First-principles data

Compound & Space group & System & Method & Remark & Result \\
\hline
β-Si$_3$N$_4$(0001) with NH$_2$ and NH coverages of 6.0 and 6.0 nm⁻² & - & loss peak (mostly the scissor of NH2 bonded to Si) in the infrared difference spectrum (after less before, reacting groups only, field normal to the surface, 20 cm-1 line width) of the step N-H* + Si(nPr)(OMe)3 → N-Si(nPr)(OMe)2* + MeOH, 1.5 nm² supercell & r²SCAN+rVV10 & such values missed their lab check in r2SCAN+rVV10; the product may have lower forms & harmonic wavenumber 1533 cm-1 \\
an O vacancy near the interface of HfO2 on GaN(0001) & - & 4.7 Å into the amorphous HfO2 from interface 2, the N face, (000-1), of GaN against HfO2, at a site bonded to 3 Hf & r²SCAN & one site in one model; shallow levels aren't counted; a lower structure may be missing & stable charge across the gap of GaN 2 e \\
substitutional N on an O site near the amorphous Al$_2$O$_3$/amorphous InGa$_3$Zn$_2$O$_8$ interface & - & 0.2 Å into the amorphous InGa3Zn2O8 from interface 1, at a site bonded to 1 Al + 1 Ga + 1 Zn, Fermi level at the VBM of amorphous InGa3Zn2O8, against N2 molecules and O2 molecules & HSE06 & one site in one model; not checked against measurements & formation energy (charge 0) 4.68 eV; formation energy (charge -1) 7.12 eV \\
AlN(10$\bar{1}$0) slab with each top Al terminated by a single NH$_2$ and each top N by a single H & - & adsorbed product of the step N-H* + ZnEt2 → N-ZnEt* + C2H6, adsorbed at an areal density of 1.08/nm² & r²SCAN on r²SCAN+rVV10 geometries & the product may have lower forms & shift of the vacuum level by the adsorbate (relative to the adsorbate-free surface) 0.13 eV \\
non-crystalline Ga-Zn oxide of metal composition Ga:Zn = 1:1 & - & Ga atom (bonded to 4 O at 1.81 to 1.92 Å), undefected host, quenched structure no. 5 & HSE06 on r²SCAN geometries & such values missed their lab check; a learned potential made the glass & quadrupole coupling C_Q of ⁷¹Ga -24.3 MHz \\
clean InP(110) surface & - & etch step CF4(g) → CF3 (on 1 P) + F (on 1 In) (CF4 breaking its C-F bond), surface unit cell of 1.47 nm² & r²SCAN+rVV10 & not checked against measurements & adsorption energy before reaction (negative if bound) -0.25 eV; reaction energy (from the separated reactants to the product) -0.54 eV \\
amorphous SiO2 with 4.1 OH per nm² & - & reaction (O)2SiHCl* + H2O → (O)2SiH(OH)* + HCl (co-reactant's ligand exchange; following O-H* + SiHCl3 → O-SiHCl2* + HCl and then O-H* + O-SiHCl2* → (O)2SiHCl* + HCl; the grafted Si is bonded to two O of the surface), 1.45 nm² cell & r²SCAN+rVV10 & one patch of a glass that a learned potential made & length of the new Si-O bond in the product 1.62 Å \\
α-bismuth(III) selenide & - & $\mathrm{Cu_{i}}$ & DD-RSH-CAM + a hydrogenic model with r²SCAN's band mass & a lower state may be missing; spin-orbit coupling matters here, and is left out; less sure for a partly filled d or f shell; this method missed its lab check & transition level above valence band (+1/0) 0.75 eV; transition level below conduction band (+1/0) 0.00 eV \\
nickel & Fm$\bar{3}$m, cubic & single B-step kink (close-packed step, triangular microfacet) on (111), 6-fold coordinated Ni site (neighbors within 2.94 Å) on vicinal (9 11 5) with 7.1 Å wide terraces and a kink–kink distance of 6.1 Å, no reconstruction & GGA-PBEsol & - & outward displacement from the bulk site (normal to the vicinal surface) -0.15 Å; mean change in its bond lengths from the bulk -2.8 %; centre of its occupied d states (relative to the Fermi level) -1.63 eV; atomic magnetic moment 0.77 μB \\
lone yttrium adatom on suspended monolayer graphene with a subnanometre one-ring pore (six C atoms removed) whose 6 edge atoms are each capped by one fluorine atom & - & - & rev-vdW-DF2 on r²SCAN+rVV10 geometries & not checked against measurements; a trap on the path costs more to leave; leaving the opening costs more & barrier to pass through the sheet from where it lands 0.25 eV \\
CsCl-type NiAl bicrystal with P-for-Al substitution at its Σ5 (210)[001] symmetric tilt boundary & - & 1.36 solutes per nm² of boundary & r²SCAN & not checked against measurements & segregation energy from the same sort of site in bulk NiAl (negative if bound) (most stable site) -1.06 eV \\
hydroxylated monoclinic HfO2(-111), with 2.3 terminal OH and 2.3 bridging OH per nm² & - & Ti atom (bonded to 4 O, and to 2 O of the surface) of intact adsorbed Ti(OiPr)4, coverage 0.57 per nm² & r²SCAN ΔSCF on r²SCAN+rVV10 geometries & not checked against measurements; less sure for a transition metal in a compound & core-level Ti 2p3/2 binding-energy shift (relative to Ti bonded to 4 O in gaseous Ti(OiPr)4) 0.28 eV; initial-state part of the Ti 2p3/2 shift (relative to Ti bonded to 4 O in gaseous Ti(OiPr)4) 1.50 eV; final-state (screening) part of the Ti 2p3/2 shift (relative to Ti bonded to 4 O in gaseous Ti(OiPr)4) -1.22 eV \\
Si at the Σ11 STGB (boundary plane (332), tilt axis [1$\bar{1}$0]) in fcc Cu & - & 0.83 solutes per nm² of boundary & GGA-PBEsol & the same calculation in r2SCAN missed its lab check & segregation energy from its most stable site in bulk Cu (negative if bound) (most stable site) -0.21 eV \\
MgZnSe$_2$ & P$\bar{4}$m2, tetragonal & $\mathrm{Mo_{Zn}}$, alloy with an ordered atomic arrangement & DD-RSH-CAM & - & highest stable charge 2 e; lowest stable charge -1 e \\
HBr-modified α-MoO$_3$(010) (7.0 molecules/nm² adsorbed on the bare surface) & - & surface unit cell of 1.29 nm² & r²SCAN+rVV10 & a rebuilt layer, which a real surface needn't reach; from a provisional projection; the slab may be too thin & mean ICOHP of the intact back bonds to Mo before the modification (surface O bonded to 1 H of the added atoms) -5.21 eV; mean ICOHP of the intact back bonds to Mo after the modification (surface O bonded to 1 H of the added atoms) -5.30 eV \\
amorphous In-Ga-Zn oxide (In:Ga:Zn = 1:3:6) & - & Zn atom (neighbours O at 1.88, 1.93 and 1.99 Å; nearest metal Zn at 2.73 Å; 3.28 Å from the defect) at an O vacancy (charge +2; the missing O was bonded to 2 Ga and 1 Zn; nearest metals Ga at 1.8 Å, Zn at 1.9 Å, Ga at 2.7 Å, In at 3.1 Å and Zn at 3.1 Å) & r²SCAN & not checked against measurements; a learned potential made the glass; without the cell's charged background, about 0.2 eV higher per unit of positive charge; with the core hole its sign may differ & initial-state Zn 1s binding-energy shift (relative to its element's mean in the defect-free film) 1.18 eV; initial-state Zn 1s binding-energy shift (relative to the same atom without the defect) 0.48 eV \\